KLiZnO2 in C2/m by DFT-r2SCAN → average Bader charge of K 0.81 e, average Bader charge of Li 0.88 e, average Bader charge of Zn 1.16 e, average Bader charge of O -1.43 e
C2H6N4O4PRb in Fdd2 by r²SCAN+rVV10 → C11 47.2 GPa, C12 22.0 GPa, C13 24.4 GPa, C22 66.2 GPa, C23 17.7 GPa, C33 39.7 GPa
Sr4Rh3Zn in Pmm2 by DFT-r2SCAN → Fermi-level density of states 0.51 per eV per atom
Sc3Ni7Ga2 in R-3m by DFT-r2SCAN → imaginary part of the interband dielectric function at 0.5 eV 87, imaginary part of the interband dielectric function at 0.75 eV 62, imaginary part of the interband dielectric function at 1 eV 44, imaginary part of the interband dielectric function at 1.25 eV 35, imaginary part of the interband dielectric function at 1.5 eV 34, imaginary part of the interband dielectric function at 2 eV 16
Sc2HfP in Cmcm by DFT-r2SCAN → worst-axis ρ_0λ 98.7 ×10⁻¹⁶ Ω m²
La3Cu2Sn3 in Cmcm by DFT-r2SCAN → PDOS(E_F) of lanthanum 5d orbitals per eV per atom of La 0.75, PDOS(E_F) of lanthanum 4f orbitals per eV per atom of La 0.066, PDOS(E_F) of copper 3d orbitals per eV per atom of Cu 0.095, PDOS(E_F) of tin 5s orbitals per eV per atom of Sn 0.021, PDOS(E_F) of tin 5p orbitals per eV per atom of Sn 0.28
Pu5Ir3 in I4/mcm by DFT-r2SCAN → unscreened Drude ħω_p 1.06 eV, lowest volume plasmon energy E_p 13.57 eV, −Re(ε)/Im(ε) at a wavelength of 633 nm 0.01, α_s (opaque sample) 40 %, visible light transmittance of a 10 nm film 19 %, width of the hyperbolic frequency range 0.00 eV
HoCr2Si2 in I4/mmm by DFT-r2SCAN → average Bader charge of Ho 1.58 e, average Bader charge of Cr 0.44 e, average Bader charge of Si -1.23 e